SrCd₂O₃ (R3m) / r2SCAN with independent particles and r2SCAN's gap, where absorption reaches 1 per μm / photon energy at which absorption reaches 1 per μm 1.10 eV
Ge₂₃Si₄ (Fd-3m), gap: HSE06, wavelength: 589, thickness: 500 / r2SCAN+rVV10 with independent particles and HSE06's gap, where absorption reaches 1 per μm (remark: by direct transitions alone, 0.27 eV above the indirect gap) / photon energy at which absorption reaches 1 per μm 1.29 eV
Rb2SnO2 (P212121) / r2SCAN+rVV10 with independent particles and HSE06's gap, where absorption reaches 1 per μm / photon energy at which absorption reaches 1 per μm 3.08 eV
Rb₃BN₂ (C2/c), gap: HSE06, wavelength: 589, thickness: 500 / r2SCAN with independent particles and HSE06's gap, where absorption reaches 1 per μm (remark: by direct transitions alone, 0.96 eV above the indirect gap) / photon energy at which absorption reaches 1 per μm 3.44 eV
SbI₂F (Imm2) / an independent-particle absorption spectrum (r2SCAN, shifted to HSE06's gap) (remark: by direct transitions alone, 0.16 eV above the indirect gap) / photon energy at which absorption reaches 1 per μm 2.83 eV
Sn₂O₃ (P2₁/c) / r2SCAN with independent particles and HSE06's gap, where absorption reaches 1 per μm (remark: by direct transitions alone, 0.23 eV above the indirect gap) / photon energy at which absorption reaches 1 per μm 2.82 eV
KAg₂As (P4/nmm), gap: own, wavelength: 589, thickness: 500 / r2SCAN with independent particles and r2SCAN's gap, where absorption reaches 1 per μm (remark: by direct transitions alone, 0.07 eV above the indirect gap) / photon energy at which absorption reaches 1 per μm 1.15 eV
Li₂Ba₃CuAs₃ (P-6m2), gap: HSE06, wavelength: 589, thickness: 500 / PBE with independent particles and HSE06's gap, where absorption reaches 1 per μm (remark: by direct transitions alone, 0.09 eV above the indirect gap) / photon energy at which absorption reaches 1 per μm 1.19 eV
NaNbBr₂Cl₆ (P-1), gap: HSE06, wavelength: 633, thickness: 500 / r2SCAN with independent particles and HSE06's gap, where absorption reaches 1 per μm / photon energy at which absorption reaches 1 per μm 2.60 eV
Na₂Te₂ (Pbam) / r2SCAN+rVV10 with independent particles and HSE06's gap, where absorption reaches 1 per μm (remark: by direct transitions alone, 1.06 eV above the indirect gap) / photon energy at which absorption reaches 1 per μm 1.77 eV
SnTe (Cmc2₁) / r2SCAN+rVV10 with independent particles and HSE06's gap, where absorption reaches 1 per μm (remark: by direct transitions alone, 0.52 eV above the indirect gap) / photon energy at which absorption reaches 1 per μm 1.06 eV
BaHfN₂ (P4/nmm) / r2SCAN+rVV10 with independent particles and HSE06's gap, where absorption reaches 1 per μm (remark: by direct transitions alone, 0.05 eV above the indirect gap) / photon energy at which absorption reaches 1 per μm 2.29 eV